formula  space group  method  result
tetragonal CsNa9Lu10O20  I-4  HSE  D_calc 7.44 g/cm^3
monoclinic AgPS3  C2/m  r2SCAN+rVV10  D_calc 3.72 g/cm^3; decomposition energy ΔEd (compound minus competing phases) -1 meV/atom; E_coh 3.43 eV/atom
tetragonal K2NiO2  I4/mmm  r²SCAN  D_calc 2.86 g/cm^3; decomposition energy ΔEd (compound minus competing phases) -28 meV/atom; E_coh 3.74 eV/atom
triclinic Cs2NiFeO4  P-1  r2SCAN+U  D_calc 5.21 g/cm^3; decomposition energy ΔEd (compound minus competing phases) 189 meV/atom